Computed values

Ga vacancy near the HfO2/GaAs(110) interface, depth 7.1 Å in GaAs from interface 2, the lower (110) GaAs face in contact with HfO2, bonded to 4 As by hybrid DFT (HSE06) (remark: one site in one model; one charge is only metastable; the defect moves or rebonds away from this site; this method missed its lab check; includes rebonding) → vertical level above valence band of GaAs (charge +2 to +1) 0.64 eV, relaxation energy after the vertical transition (charge +2 to +1) 0.89 eV, mass-weighted displacement ΔQ between the charge states (+2/+1) 29.7 amu^½ Å